{"formula": "intermetallic NbRu2Pt", "sg": "P4/mmm", "xc": "r²SCAN", "energy of formation [eV/atom]": -0.45}